Calculations on ZnLa₂ (space group I4/mmm) with r2SCAN yield a formation energy per atom of -0.24 eV per atom.
Calculations on K2MgHf2Se6 (space group C2/m) with r2SCAN+rVV10 yield a formation energy per atom of -1.57 eV per atom.
With r2SCAN, we obtain for Al₂CuPd₅ (space group Pbam) a formation energy per atom of -0.64 eV per atom.
With r2SCAN+U, we obtain for Fe₄LaCa₃O₁₂ (space group Pm) a formation energy per atom of -2.38 eV per atom.
With r2SCAN, we obtain for Li2USeS2 (space group C2/m) a formation energy per atom of -1.64 eV per atom.
Calculations on NpAg₃Rb₄Br₁₂ (space group Im3̄m) with r2SCAN+U yield a formation energy per atom of -1.36 eV per atom.
With r2SCAN, we obtain for Mg2CdWN4 (space group Pmn21) a formation energy per atom of -0.76 eV per atom.
Calculations on C10H14ClN5O4 (space group P21/m) with r2SCAN+rVV10 yield a formation energy per atom of -0.40 eV per atom.
Calculations on HfV2B4 (space group Immm) with r2SCAN yield a formation energy per atom of -0.89 eV per atom.
With r2SCAN, we obtain for ZnIrHf (space group Cmcm) a formation energy per atom of -0.82 eV per atom.
Calculations on Pb₃Lu (space group Pm3̄m) with r2SCAN yield a formation energy per atom of -0.22 eV per atom.
With r2SCAN, we obtain for SrRhCuH6 (space group P312) a formation energy per atom of -0.35 eV per atom.
With r2SCAN, we obtain for V6Mo3Cr (space group P21/m) a formation energy per atom of -0.06 eV per atom.
With r2SCAN+rVV10, we obtain for TcRb₂IBr₅ (space group I4mm) a formation energy per atom of -1.24 eV per atom.
With r2SCAN, we obtain for Au₃Cr (space group Pmmn) a formation energy per atom of -0.09 eV per atom.
With r2SCAN, we obtain for Na2PdO2 (space group Cmc21) a formation energy per atom of -1.23 eV per atom.
Calculations on AcTl₂CsCl₆ (space group R3) with r2SCAN+rVV10 yield a formation energy per atom of -2.06 eV per atom.
Calculations on Y2C (space group P63/mmc) with r2SCAN yield a formation energy per atom of -0.39 eV per atom.
Calculations on AmY₂F₈ (space group C2/m) with r2SCAN yield a formation energy per atom of -4.28 eV per atom.
Calculations on Sn₂Au₄Sr₃ (space group C2/m) with r2SCAN yield a formation energy per atom of -0.76 eV per atom.
With r2SCAN, we obtain for La₃O₄Br (space group Cmcm) a formation energy per atom of -3.55 eV per atom.
Calculations on CuI₃ (space group P1̄) with r2SCAN+rVV10 yield a formation energy per atom of -0.09 eV per atom.
Calculations on K5LiBr6 (space group C2/m) with r2SCAN+rVV10 yield a formation energy per atom of -1.91 eV per atom.
Calculations on AlFeGe (space group P4₂/mmc) with r2SCAN yield a formation energy per atom of -0.03 eV per atom.